Computed values

Si(100)-(2×1) with a monolayer of hydrogen (one H on every dimerized Si), reaction Si-H* + TaCl5 → Si-TaCl4* + HCl (ligand exchange on a hydrogen-ended surface), slab area 1.18 nm² per cell / transition-state theory on HSE06-D3(BJ)//r²SCAN+rVV10 (remark: not checked against measurements) / log10 of the rate of crossing the barrier in s⁻¹ (from the gas at 1 Torr, per free site, 200 °C) -2.1 / log10 of the rate of crossing the barrier in s⁻¹ (from the gas at 1 Torr, per free site, 300 °C) -1.6 / log10 of the rate of crossing the barrier in s⁻¹ (from the gas at 1 Torr, per free site, 400 °C) -1.1 / log10 of the rate constant of crossing the barrier in s⁻¹ (from the adsorbed state, 100 °C) -3.5 / log10 of the rate constant of crossing the barrier in s⁻¹ (from the adsorbed state, 200 °C) 0.0 / log10 of the rate constant of crossing the barrier in s⁻¹ (from the adsorbed state, 300 °C) 2.3